Calculated properties

Ca3TeO6 (space group R3), carriers: electrons; a thermal average over PBEsol's bands (fitted to HSE06's); conduction-band conductivity mass m*σ based on HSE06 band energies 0.591 m_0
Mg6SbPN2 (space group P4/mmm), carriers: electrons; a thermal average over PBEsol's bands (fitted to HSE06's); conduction-band conductivity mass m*σ based on HSE06 band energies 0.280 m_0
cubic F3 Li1 Ra1 (space group #221), carriers: electrons; a thermal average over PBEsol's bands (fitted to HSE06's, with spin-orbit coupling); conduction-band conductivity mass m*σ based on HSE06 band energies 0.571 m_0
K3TlF4 (space group R3m), carriers: electrons; a thermal average over PBEsol's bands (fitted to HSE06's, with spin-orbit coupling); conduction-band conductivity mass m*σ based on HSE06 band energies 2.216 m_0
tetragonal In1 Rb1 Te2 (space group #140), carriers: electrons; a thermal average over PBEsol's bands (fitted to HSE06's); conduction-band conductivity mass m*σ based on HSE06 band energies 0.318 m_0
rhombohedral In1 O2 Rb1 (space group #166), carriers: electrons; a thermal average over PBEsol's bands (fitted to HSE06's); conduction-band conductivity mass m*σ based on HSE06 band energies 0.309 m_0
dolomite-type CaSn(BO₃)₂, carriers: electrons; a thermal average over PBEsol's bands (fitted to HSE06's); conduction-band conductivity mass m*σ based on HSE06 band energies 0.709 m_0
rhombohedral Cs1 In1 O2 (space group #166), carriers: electrons; a thermal average over PBEsol's bands (fitted to HSE06's); conduction-band conductivity mass m*σ based on HSE06 band energies 0.311 m_0
rock-salt ZnO, carriers: electrons; a thermal average over PBEsol's bands (fitted to HSE06's); conduction-band conductivity mass m*σ based on HSE06 band energies 0.237 m_0
hexagonal In1 K1 O2 (space group #194), carriers: electrons; a thermal average over PBEsol's bands (fitted to HSE06's); conduction-band conductivity mass m*σ based on HSE06 band energies 0.337 m_0